With r2SCAN, we obtain for Sc2TiN3 (P4/nmm) a mass per unit volume of 4.65 g/cm3, an energy relative to competing phases of 20 meV atom⁻¹, an atomisation energy per atom of 6.60 eV per atom and a density of states at the Fermi level of 0.16 per eV per atom.
With r²SCAN+rVV10, we obtain for CsSbTeSe (No. 160) a mass per unit volume of 5.41 g/cm3, an energy relative to competing phases of 46 meV atom⁻¹ and an atomisation energy per atom of 2.89 eV per atom.